Calculations on cerium chromium zirconium oxide (CeCrZrO6) (P42nm, No. 102) with hybrid DFT (HSE06) yield a calculated bandgap energy of 2.0 eV.